We ran r2SCAN+rVV10 on an antiparallel bilayer of Bi2SeTe2 with its upper layer shifted 5/12 of the cell's long diagonal from AbCaB BaCbA stacking (sites lettered from the bottom, anions in capitals, AbCaB CbAcB is at 1/3) (remark: not checked against measurements) and found that its energy relative to AbCaB CbAcB stacking is 14.73 meV per unit cell, its perpendicular distance between facing atomic planes of neighbouring layers is 3.266 Å and its electrostatic potential jump from the vacuum below to the vacuum above is 24.4 mV.